Task: estimate the r2SCAN+rVV10 result for an isolated slab with 6 metal-atom layers built from bulk antipolar Pbca HfO2 in the (100) orientation (planes indexed using lattice constants 10.0, 5.2, 5.0 Å, after adsorption of 4 H2O on each face of the 26 Å² cell) (remark: not checked against measurements).
Answer: percentage change from bulk in the separation of cation layers 1 and 2 (labelled from the surface inwards, mean of upper and lower faces) -0.2 %, percentage change from bulk in the separation of cation layers 2 and 3 (labelled from the surface inwards, mean of upper and lower faces) 0.0 % and percentage change from bulk in the separation of cation layers 3 and 4 (labelled from the surface inwards, mean of upper and lower faces) 0.1 %